Calculated properties

When Se-site P (next to 3 Zr) in trigonal PtSe2Te2Zr (P3m1) (sublattice concentration 1/8) is calculated with r2SCAN+rVV10, the D(E) averaged from about 0.4 eV below to about 0.4 eV above EF is 0.181 states/eV per atom.
When the (100) surface of ScAlGe (Cmcm) (9.8 Å film) is calculated with GGA-PBEsol, the electron work function is 4.0 eV.